{"compound": "cubic TiIrCoAl", "space_group": "F-43m", "method": "PBEsol+SOC", "largest spin moment on one atom [μB]": 0.934, "largest orbital moment on one atom, in size [μB]": 0.013}
{"compound": "tetragonal Mg₂HfZrCu₄", "space_group": "P4/mmm", "method": "PBEsol", "resistivity at 300 K [μΩ cm]": 16}
{"compound": "cubic NaYRuH₆", "space_group": "F-43m", "method": "r2SCAN", "volume [Å³ per atom]": 10}
{"compound": "1T-tantalum diselenide", "system": "-1% strain applied along the [1-100] axis", "method": "HSE06+D3(BJ)", "density of states within about 0.2 eV of the Fermi level [states/eV per atom]": 0.368, "mean Fermi velocity [10⁵ m/s]": 7.227, "energy relative to the unstrained cell [meV/atom]": 1.077, "uniaxial stress, positive in tension [GPa]": -1.677}
{"compound": "rhombohedral RbNa₂LaI₆", "space_group": "R3", "method": "WC", "remark": "doubtful", "hole mass (harmonic mean over directions) [m_e]": 1.039}
{"compound": "Ga4PAsSb2", "space_group": "Pmm2", "system": "+0.75% uniaxial strain along [010]", "method": "rSCAN", "calculated smallest direct gap [eV]": 0.281}
{"compound": "tetragonal Rb₂AuH₅", "space_group": "I4mm", "method": "HSE06", "calculated band gap [eV]": 2.5}
{"compound": "In2Se2S", "space_group": "Cm", "method": "mTASK", "calculated smallest direct gap [eV]": 2.140}
{"compound": "trigonal Sn₃Se₄Te₂", "space_group": "P3m1", "system": "under 3 GPa", "method": "r²SCAN+D3(BJ)", "lowest optical phonon at the zone centre (negative if imaginary) [cm⁻¹]": 24.23}
{"compound": "PdNi2", "space_group": "Fmmm", "method": "rMS-RPBEl", "density of states within about 0.4 eV of the Fermi level [states/eV per atom]": 1.054, "spin polarisation near the Fermi level [%]": -61.07, "largest spin moment on one atom [μB]": 0.783}
{"compound": "MgMoN2", "space_group": "P63/mmc", "system": "+4.5% biaxial strain in the (10-10) plane", "method": "PET-OMAD-S (machine-learned potential)", "energy relative to the unstrained cell [meV/atom]": 61.42, "mean in-plane stress, positive in tension [GPa]": 20.99}
{"compound": "trigonal Al₃Co₂", "space_group": "P-3m1", "method": "r2SCAN", "formation energy [eV per atom]": -0.4}
{"compound": "orthorhombic ScZnRhO₄", "space_group": "Imma", "system": "ε_biax = -0.75% in the (100) plane", "method": "r2SCAN", "remark": "doubtful", "mean electronic relative permittivity": 5.409, "long-wavelength refractive index (mean over directions)": 2.326}
{"compound": "trigonal Co₂InGe₂", "space_group": "P-3m1", "method": "PBEsol", "elastic constant C33 [GPa]": 355.5, "elastic constant C44 [GPa]": 48.01, "Drude plasma energy (mean over directions) [eV]": 3.563, "Drude plasma energy (in the basal plane) [eV]": 4.019, "Drude plasma energy (along c) [eV]": 2.406, "resistivity times mean free path, ρλ (mean over directions) [10⁻¹⁶ Ω m²]": 18.54}
{"compound": "monoclinic InGaBAlAs₄", "space_group": "Pm", "method": "LAK", "calculated smallest direct gap [eV]": 0.358}
{"compound": "monoclinic SrH₄O₂BrCl", "space_group": "Cm", "method": "r2SCAN", "mean electron effective mass [electron masses]": 0.44}